Calculated properties

Cd2HgSeTe2 (space group P3m1), Bi substituting for Se, 1 in 4 | LAK (remark: doubtful) | net spin magnetisation per cell 0.976 Bohr magnetons
BiNaS$_{2}$ (space group R$\bar{3}$m), S$_{Bi}^{0}$ center, 28-site supercell | r2SCAN meta-GGA | net spin magnetisation per cell 1 Bohr magnetons | largest on-site spin moment 0.299 Bohr magnetons
CoAl2O4 (space group Fd-3m), neutral Co vacancy, 28-atom cell | AM05 | net spin magnetisation per cell 3.049 Bohr magnetons | largest on-site spin moment 2.791 Bohr magnetons
Mg2ZnPAs (space group P3m1), neutral Zn-on-P antisite, 30-atom cell | GGA-PBE (remark: doubtful) | net spin magnetisation per cell 0.018 Bohr magnetons | largest on-site spin moment 0.001 Bohr magnetons
Ga$_{2}$In$_{2}$SSe$_{3}$ (space group P3m1), Cl$_{S}$ center, substituted fraction x = 1/4 | PBE+D3 (remark: doubtful: the moment doesn't fit the electron count, so bands are partly filled on this k-mesh) | net spin magnetisation per cell 0.556 Bohr magnetons | largest on-site spin moment 0.042 Bohr magnetons
MoWCa$_{2}$O$_{8}$ (space group C2), Y$_{Ca}$ center (site 1 of 2), substituted fraction x = 1/4 | GGA-PBE | net spin magnetisation per cell 1 Bohr magnetons | largest on-site spin moment 0.191 Bohr magnetons
MoTiTe$_{4}$ (space group P$\bar{6}$m2), vanadium dopant on a Ti site, 25% V doping | HSE06 hybrid DFT | net spin magnetisation per cell 1.205 Bohr magnetons | largest on-site spin moment 1.627 Bohr magnetons
Al$_{5}$InN$_{6}$ (space group P3m1), O$_{N}$ center (site 2 of 6), 16.7% O doping | GGA-PBEsol (remark: doubtful) | net spin magnetisation per cell 0.100 Bohr magnetons | largest on-site spin moment 0.020 Bohr magnetons
TaLi$_{2}$SbO$_{6}$ (space group R3), Mo$_{Ta}$ center, substituted fraction x = 1/4 | GGA-PBEsol | net spin magnetisation per cell 0.998 Bohr magnetons | largest on-site spin moment 0.639 Bohr magnetons
SnHfS$_{2}$Se$_{2}$ (space group C2), Al$_{Sn}$ center, substituted fraction x = 1/5 | GGA-PBE | net spin magnetisation per cell 0.999 Bohr magnetons | largest on-site spin moment 0.263 Bohr magnetons
rutile TiO2 (space group P42/mnm), neutral F interstitial, 24-atom cell | RPBE | net spin magnetisation per cell 1 Bohr magnetons | largest on-site spin moment 0.297 Bohr magnetons
PbCa$_{2}$O$_{4}$ (space group Pbam), V$_{Pb}^{0}$ center, 28-site supercell | PBEsol+U+D3 | net spin magnetisation per cell 4 Bohr magnetons | largest on-site spin moment 0.710 Bohr magnetons
CsCl (space group Cmmm), V$_{Cl}^{0}$ center, (110)-oriented, in-plane biaxial strain of -3%, supercell size 32 atoms | DFT-LDA | net spin magnetisation per cell 1 Bohr magnetons | largest on-site spin moment 0.008 Bohr magnetons
diamond cubic Si (space group Fd-3m), neutral Si vacancy, 54-atom cell | r2SCAN meta-GGA (remark: doubtful) | net spin magnetisation per cell 0.249 Bohr magnetons | largest on-site spin moment 0.018 Bohr magnetons
thortveitite-type In$_{2}$Ge$_{2}$O$_{7}$ (space group C2/m), Ga$_{Ge}$ center, substituted fraction x = 1/6 | GGA-PBE | net spin magnetisation per cell 1 Bohr magnetons | largest on-site spin moment 0.286 Bohr magnetons
SrBa$_{3}$Si$_{8}$ (space group R32), V$_{Si}^{0}$ center (site 1 of 2), 24-site supercell | GGA-PBEsol | net spin magnetisation per cell 0.093 Bohr magnetons | largest on-site spin moment 0.005 Bohr magnetons
trigonal Ge$_{2}$Bi$_{2}$Te$_{5}$, Ge$_{i}^{0}$ center, 36-site supercell | rev-vdW-DF2 (remark: doubtful) | net spin magnetisation per cell 0.047 Bohr magnetons
Na₄SeSO₈ (space group F222, orthorhombic), neutral Na vacancy (site 2 of 2), 28-atom simulation cell | r2SCAN meta-GGA | net spin magnetisation per cell 1 Bohr magnetons | largest on-site spin moment 0.143 Bohr magnetons
AlInSc$_{2}$N$_{4}$ (space group Pmm2), V$_{In}^{0}$ center, 32-site supercell | r2SCAN meta-GGA (remark: doubtful: the moment doesn't fit the electron count, so bands are partly filled on this k-mesh) | net spin magnetisation per cell 2.79 Bohr magnetons | largest on-site spin moment 0.307 Bohr magnetons
Ga$_{4}$As$_{3}$P (space group P$\bar{4}$3m), Ga$_{P}^{0}$ center, 32-site supercell | GGA-PBEsol (remark: doubtful: the moment doesn't fit the electron count, so bands are partly filled on this k-mesh) | net spin magnetisation per cell 0.888 Bohr magnetons | largest on-site spin moment 0.121 Bohr magnetons
ThOSe (space group P4/nmm), As$_{Se}$ center, substituted fraction x = 1/8 | r²SCAN+rVV10 | net spin magnetisation per cell 1 Bohr magnetons | largest on-site spin moment 0.411 Bohr magnetons
GaSe, Sn substituting for Ga in a sheet, 1 in 18 | DFT-LDA (remark: doubtful) | net spin magnetisation per cell 0.499 Bohr magnetons | largest on-site spin moment 0.071 Bohr magnetons
AlInO$_{3}$ (space group Imma), N$_{O}$ center (3-fold site), 16.7% N doping | PBE+D4 | net spin magnetisation per cell 1 Bohr magnetons | largest on-site spin moment 0.541 Bohr magnetons
SnTlCsF$_{6}$ (space group P3m1), F$_{i}^{0}$ center, 27-site supercell | PW91 | net spin magnetisation per cell 1 Bohr magnetons | largest on-site spin moment 0.398 Bohr magnetons